{"compound": "rhombohedral FeMoF₆", "space_group": "R-3", "method": "r2SCAN+rVV10", "density [g/cm³]": 4.37, "E_compound − E_competing phases [meV per atom]": -38, "crystal binding energy relative to isolated atoms [eV atom⁻¹]": 4.69}
{"compound": "Li4Mn2ZnGeAs2", "space_group": "Imm2", "method": "r2SCAN meta-GGA", "magnetic moment [μB/atom]": 0.00}
{"compound": "CsNaSnSe2", "space_group": "Pnma", "method": "r2SCAN+rVV10", "V/N [Å3/atom]": 33.5}
{"compound": "YCuS2", "space_group": "P21/c", "method": "r2SCAN meta-GGA", "formation enthalpy [eV atom⁻¹]": -1.60}
{"compound": "orthorhombic CaPdCd₂", "space_group": "Cmcm", "method": "r2SCAN meta-GGA", "shear modulus G [GPa]": 21, "Young's modulus E [GPa]": 57}
{"compound": "GdSBr", "space_group": "P21/c", "method": "r2SCAN+D3", "formation enthalpy [eV atom⁻¹]": -2.29}
{"compound": "monoclinic Ra₂PdTeO₆", "space_group": "C2/m", "method": "r2SCAN meta-GGA", "formation enthalpy [eV atom⁻¹]": -1.83}
{"compound": "MnF2", "space_group": "Fd-3m", "method": "a test of r2SCAN+U's magnetic order (no splitting calculated)", "mean AM spin splitting at the HSE06 level [eV]": 0.000}
{"compound": "elpasolite Cs₂NaEuCl₆", "method": "DFT (PBE)", "V/N [Å3/atom]": 33.3}
{"compound": "monoclinic Sr₂GeTcO₆", "space_group": "P2₁/c", "method": "r2SCAN meta-GGA", "density [g/cm³]": 6.26, "E_compound − E_competing phases [meV per atom]": 51, "crystal binding energy relative to isolated atoms [eV atom⁻¹]": 5.50}
{"compound": "NaCl-type BaS", "method": "AFQMC on cohesion (against r2SCAN+rVV10)", "AFQMC correction to the cohesive energy [eV atom⁻¹]": -0.20}
{"compound": "CsFeTi2Te2", "space_group": "P4/mmm", "method": "r2SCAN meta-GGA", "remark": "the magnetic order is undecided", "largest atomic magnetic moment [μ_B]": 1.95, "saturation magnetization [T]": 0.03, "modulus of the electron spin polarization P(EF) [%]": 42}
{"compound": "monoclinic NH₃Br", "space_group": "Cm", "method": "r2SCAN+D4", "density [g/cm³]": 1.85, "E_compound − E_competing phases [meV per atom]": 195}
{"compound": "rhombohedral AgMn₃CrSe₅", "space_group": "R3m", "method": "r2SCAN meta-GGA", "formation enthalpy [eV atom⁻¹]": -0.75}
{"compound": "CsAgO2", "space_group": "Cmcm", "method": "HSE06 hybrid DFT", "theoretical bandgap [eV]": 2.78}
{"compound": "hexagonal Ca₅Bi₃O₁₂", "space_group": "P-62m", "method": "r2SCAN meta-GGA", "V/N [Å3/atom]": 13.8}
{"compound": "monoclinic Ag₃Fe₂O₅", "space_group": "C2/m", "method": "r2SCAN+U", "theoretical minimum direct band gap [eV]": 0.46}
{"compound": "trigonal LiLuTe₂", "space_group": "P-3m1", "method": "HSE06 hybrid DFT", "theoretical minimum direct band gap [eV]": 2.70}
{"compound": "cubic Si₃P₂S₆", "space_group": "I-43m", "method": "r2SCANh", "V/N [Å3/atom]": 23.1}
{"compound": "LuCoAl", "space_group": "P3m1", "method": "r2SCAN meta-GGA", "V/N [Å3/atom]": 16.7}
{"compound": "trigonal NaFe₂O₃", "space_group": "P-3m1", "method": "r2SCAN+rVV10", "largest atomic magnetic moment [μ_B]": 3.58, "saturation magnetization [T]": 0.00, "modulus of the electron spin polarization P(EF) [%]": 0.0, "E(lowest non-FM order) − E(FM) [meV per magnetic atom]": -11}
{"compound": "monoclinic U₄PuN₅", "space_group": "Cm", "method": "r2SCAN meta-GGA", "V/N [Å3/atom]": 14.8}
{"compound": "RaMgAcTaO6", "space_group": "R-3m", "method": "r2SCAN meta-GGA", "magnetic moment [μB/atom]": 0.00}
{"compound": "LiBeVO4", "space_group": "I212121", "method": "r2SCAN meta-GGA", "magnetic moment [μB/atom]": 0.00}